- AlIn2Ga5As8 (Cm): DFT-PBE energy relative to the composition-weighted average of In3Ga5As8 and Al3Ga5As8 in their Cm forms 5.530 meV/atom